We ran G₀W₀@r²SCAN on rock-salt SrTe (Fm-3m) and found that its calculated excess of the least direct gap over the band gap by G0W0, before the exciton is 0.80 eV.

We ran G₀W₀@r²SCAN on SbAsO4 (P21/m) and found that its calculated excess of the least direct gap over the band gap by G0W0, before the exciton is 0.22 eV.